Simulation summary

trigonal MnBa3Sb2O6 [P-3m1, trigonal], P = 9 GPa by PBEsol -> DOS near EF (about ±0.4 eV) 0.187 states/eV per atom, degree of spin polarisation around EF 37.30 %, max. atomic spin moment ms 3.741 μ_B
orthorhombic ZnMg5Ca8 [Cmmm, orthorhombic], P = 1 GPa by SG4 -> DOS near EF (about ±0.4 eV) 0.801 states/eV per atom
trigonal Pd2SbTe3 [P-3m1, trigonal] by TPSS -> DOS near EF (about ±0.4 eV) 0.483 states/eV per atom
monoclinic Nb3TaAs4Se4 [C2, monoclinic], P = 2.5 GPa by HSE06 -> DOS near EF (about ±0.4 eV) 0.391 states/eV per atom
orthorhombic Ni5FeCr6 [Immm, orthorhombic] by PBEsol -> DOS near EF (about ±0.4 eV) 1.484 states/eV per atom, degree of spin polarisation around EF 7.50 %, max. atomic spin moment ms 1.946 μ_B
tetragonal InPt9TiHf [I4/mmm, tetragonal] by SCAN -> DOS near EF (about ±0.4 eV) 0.378 states/eV per atom
tetragonal Ni9FeNb2 [P4/mmm, tetragonal] by r²SCAN -> DOS near EF (about ±0.4 eV) 1.039 states/eV per atom, degree of spin polarisation around EF -15.84 %, max. atomic spin moment ms 3.313 μ_B
rhombohedral W3TiS6Se2 [R-3m, rhombohedral] by HSE06 -> DOS near EF (about ±0.4 eV) 0.396 states/eV per atom
trigonal Ge3Si2C [P3m1, trigonal], +2% (10-10) biaxial strain, out-of-plane dimension fixed by GFN1-xTB (tight binding) -> DOS near EF (about ±0.4 eV) 0.210 states/eV per atom, E_strain 9.038 meV/atom, mean in-plane normal stress in the tension-positive convention 3.537 GPa
NbW3Ni4Ge4 [Pm] by optB88-vdW -> DOS near EF (about ±0.4 eV) 0.480 states/eV per atom
trigonal MoCs2I3Br3 [P-3m1, trigonal], -2% (0001) biaxial strain by r²SCAN -> DOS near EF (about ±0.4 eV) 0.484 states/eV per atom, degree of spin polarisation around EF 75.60 %, max. atomic spin moment ms 1.928 μ_B, E_strain 3.895 meV/atom, mean in-plane normal stress in the tension-positive convention -0.753 GPa
orthorhombic RhFeCaP2 [F222, orthorhombic], F222 site ordering by r2SCAN-L -> DOS near EF (about ±0.4 eV) 0.533 states/eV per atom